DFT results

* Ta-Ag-Al compound Ta2AgAl5 [P4/mmm], Va_Ag^× center, 32-atom simulation cell: GGA-PBE mean density of states in a window of roughly ±0.4 eV centred on E_F 0.573 states/eV per atom
* Zn2SSe [R3m], (11-20) surface, 5.8 Å film: LDA electron affinity 3.79 eV